Simulation summary

Calculations on a B vacancy (V(B)) in c-boron nitride (charge -2, spin 1/2, about C3v symmetry, nucleus: B with 4 N at 1.47 to 1.60 Å, 3.06 Å from the atom with the most spin, mean of 6 alike) with r2SCAN on HSE06 geometries (remark: in a test radical the isotropic part was over 25% off the all-electron value) yield an isotropic ¹¹B hyperfine coupling a of -2.82 MHz and an axial ¹¹B hyperfine coupling b (A∥ = a + 2b) of 0.65 MHz.